* ZrSSe (space group P21/m, #11): optPBE-vdW lowest zone-centre optic mode frequency (negative when imaginary) 62.85 1/cm
* Sn2Ge5Si (space group R3m, #160): PBEsol lowest zone-centre optic mode frequency (negative when imaginary) 31.87 1/cm
* CuAl2-type CuIn2: HSE06 lowest zone-centre optic mode frequency (negative when imaginary) 68.50 1/cm
* ZrAgAl (space group P-6m2, #187), -0.75% uniaxial strain parallel to [0001]: SOGGA lowest zone-centre optic mode frequency (negative when imaginary) 109.9 1/cm
* Ru2CoAl4 (space group R-3m, #166), -2% uniaxial strain parallel to [11-20]: PET-OMat-S (machine-learned potential) lowest zone-centre optic mode frequency (negative when imaginary) 97.44 1/cm
* InGa2AlP4 (space group P3m1): r2SCAN lowest zone-centre optic mode frequency (negative when imaginary) 54.61 1/cm, lattice thermal conductivity at 300 K, averaged over x, y and z 40.87 W m⁻¹ K⁻¹, phonon thermal conductivity perpendicular to the c-axis at 300 K 47.30 W m⁻¹ K⁻¹, lattice thermal conductivity (κ_xx + κ_yy + κ_zz)/3 at 300 K with one isotope per element 41.87 W m⁻¹ K⁻¹
* YScC (space group P2/m, #10), +1.6% uniaxial strain parallel to [010]: PBEsol lowest zone-centre optic mode frequency (negative when imaginary) 128.4 1/cm
* Cd5HgSe4Te2 (space group P3m1), +1.5% uniaxial strain along [11-20]: MACE-MPA-0+D3(BJ) (machine-learned potential) lowest zone-centre optic mode frequency (negative when imaginary) 16.22 1/cm